Calculated properties

Formula; Space group; Case; Theory; Result
Mg₃Zn₃S₄Te₂; P3m1; Se_S (site 2 of 4), site fraction 1/12; r²SCAN; "lattice constant a 4.074 Å; lattice constant c 20.34 Å; mean distance from the doped site to its 4 nearest neighbours 2.538 Å; change in volume per atom 0.815 %"
TaMoN; P4/nmm; As substituting for N, 12.5% As; r²SCAN; "lattice constant a 3.136 Å; lattice constant c 7.925 Å; mean distance from the doped site to its 6 nearest neighbours 2.433 Å; change in volume per atom 5.303 %"